First-principles data

Compound, System, Method, Remark, Result
clean GaN(10-10) slab, "surface Ga atom (bonded to 3 N, and to Mo of the adsorbate; level with the adsorbate-free surface's top heavy atom) beside intact adsorbed Mo(CO)6, areal coverage of 1.01 per square nanometer", HSE06 ΔSCF on r²SCAN+rVV10 geometries, "its lab check passed, but had no case like this", ΔE_B(Ga 2p3/2) relative to the substrate line 1.05 eV
pristine β-Ga2O3(010), "surface Ga atom (bonded to 3 O, and to Cl of the adsorbate; 0.2 Å below the adsorbate-free surface's top heavy atom; one of 2 alike) beside reacted BCl3 (split into BCl2 (on Ga and O) and Cl (on Ga)), areal coverage of 0.73 per square nanometer", r²SCAN ΔSCF on r²SCAN+rVV10 geometries, "its lab check passed, but had no case like this; the surface is metastable, as it has a lower form; other products may be lower", "ΔE_B(Ga 2p3/2) relative to the substrate line 0.09 eV; Ga 2p3/2 CLS in the initial-state approximation, relative to the substrate peak 0.17 eV; Ga 2p3/2 final-state shift vs. the substrate line -0.08 eV"